| Crystal | System | Theory | Remark | Result |
|---|---|---|---|---|
| β-Ga₂O₃ | V_O–Hᵢ complex, O site surrounded by 4 Ga atoms averaging 2.01 Å away, m_tot(q = +3) = 0 μB, m_tot(q = +2) = 1 μB, q = +2 not in its ground-state configuration | r2SCAN + one-dimensional multiphonon theory with HSE06 coupling | one charge is never the lowest (negative U); the pair isn't bound at some charges; from an extrapolated curve; near or past the s-wave limit, so it only shows fast capture; such values missed their lab check badly, and real capture can be far faster | direct multiphonon electron capture cross-section at room temperature, charge state +3 5.6e-12 cm² |
| HfO₂:(Sc,Ta) in the polar Pca2₁ phase, on 6.25% and 6.25% of cation sites respectively | unstressed, a single quasi-random Hf₂₈Sc₂Ta₂O₆₄ supercell, uniform P reversal in which polar and spacer layers trade places | HSE06 on r2SCAN+rVV10 geometries | not checked against measurements; may be too low, as this method's own top may lie elsewhere | polarisation switching barrier 40.4 meV per formula unit |